DFT results

| Crystal | System | Functional | Nuclear quadrupole coupling constant of ¹⁷O [MHz] | Integrated spin magnetization in the atom's Voronoi volume [electrons] |
|---|---|---|---|---|
| α-Al2O3 | pair made of Mg at the Al position and La at the Al position, charge 0, spin 1/2, about C1 symmetry, nucleus: O with 3 Al at 1.86 to 1.97 Å, 1 O at 2.12 Å and 1 Mg at 2.27 Å, with the most spin | r2SCAN on HSE06 geometries | -6.19 | 0.433 |
| baddeleyite (ZrO2) | pair made of C at the O position and Al at the Zr position, charge +2, spin 1/2, on the O site with 3 Zr at a mean 2.09 Å, about C1 symmetry, nucleus: O with 1 C at 1.38 Å and 2 Zr at 2.13 to 2.19 Å, 1.38 Å from the atom with the most spin | r2SCAN on HSE06 geometries | -6.67 | 0.067 |